{"compound": "wurtzite GaN", "space_group": "P63mc", "system": "interstitial Ir, charge +2, spin 1/2, about Cs symmetry, nucleus: Ga with 4 N at 1.92 to 1.96 Å, 5.45 Å from the atom with the most spin", "method": "PBEsol on HSE06 geometries", "remark": "this charge is never the stable one", "CQ(⁶⁹Ga) [MHz]": -10.0, "∫(ρ↑ − ρ↓) dV over the atom's Voronoi cell [electrons]": 0.005}